First-principles data

* antifluorite Rb2O: r2SCAN+U+rVV10 formation energy per atom -1.1 eV atom⁻¹; vs measured: formation enthalpy = -339 kJ/mol, or -1.17 eV/atom (298 K)
* Cs2SrBr2Cl2 in No. 24: r2SCAN+rVV10 formation energy per atom -2.4 eV atom⁻¹
* CsRbTe3 in No. 36: r2SCAN+rVV10 formation energy per atom -0.9 eV atom⁻¹
* FeCuSb in No. 129: DFT-PBE formation energy per atom 0.0 eV atom⁻¹
* NaFeO2 in No. 122: DFT-r2SCAN formation energy per atom -1.8 eV atom⁻¹; vs measured: Na2Fe2O4 (phase not stated): formation enthalpy = -1330.5 kJ/mol (298 K)
* V2CAs MAX phase: DFT-r2SCAN formation energy per atom -0.6 eV atom⁻¹
* La2InSn2 in No. 127: DFT-PBE formation energy per atom -0.7 eV atom⁻¹
* WB2 in No. 74: DFT-PBE formation energy per atom -0.1 eV atom⁻¹